First-principles data

| compound | case | functional | remark | nuclear quadrupole coupling constant C_Q of ⁷¹Ga [MHz] | EFG asymmetry parameter η |
|---|---|---|---|---|---|
| amorphous oxide with a metal composition of In:Ga:Zn = 1:4:1 | Ga atom (bonded to 4 O; to 5 O without the defect; 2.23 Å from the defect) at interstitial H (charge -1; as a hydroxyl; nearest metals Ga at 2.2 Å, Ga at 2.7 Å, Ga at 2.7 Å, Ga at 2.8 Å and In at 3.0 Å) | r²SCAN | such values missed their lab check; a learned potential made the glass; metals trap two of the electrons, and in HSE06 such forms are almost never as stable as charge +1; includes a lasting rearrangement of the glass | 11.7 | 0.11 |